Simulation summary

We ran LDA on RhCu7 in #225 (biaxially strained by +1% in the (001) plane) and found that its density of electronic states g(E) within roughly 0.2 eV on either side of the Fermi level is 0.445 states/eV per atom, its E_strained − E_unstrained is 1.017 meV atom⁻¹ and its mean biaxial stress (tension positive) is 1.458 GPa.

We ran PBEsol on NiIrCu6 in #123 (biaxially strained by +1% in the (001) plane) and found that its density of electronic states g(E) within roughly 0.2 eV on either side of the Fermi level is 0.710 states/eV per atom, its E_strained − E_unstrained is 0.306 meV atom⁻¹ and its mean biaxial stress (tension positive) is 0.628 GPa.

When Hf2Zr2C2SeS in #187 (P-6m2 site ordering, fraction of unlike pairs = 37%) is calculated with HSE06, the density of electronic states g(E) within roughly 0.4 eV on either side of the Fermi level is 0.167 states/eV per atom.

We ran r2SCAN on Ga4AlAs2Sb3 in #44 (biaxially strained by -2% in the (100) plane) and found that its volume is 25.6 Å^3/atom.

We ran rSCAN on NaBrF2 in R-3m (-3.6% biaxial strain in the (0001) plane) and found that its volume is 17.1 Å^3/atom.

When Cr2ZnN in #194 is calculated with HSE06, the volume is 10.6 Å^3/atom.

When RuPd2NiSi4 in #6 is calculated with HSE06, the density of electronic states g(E) within roughly 0.2 eV on either side of the Fermi level is 0.144 states/eV per atom.

We ran MACE-MPA-0 (machine-learned potential) on Zr2CuAu3 in #99 and found that its elastic constant C44 is 41.84 GPa and its Hill-averaged Poisson ratio is 0.421.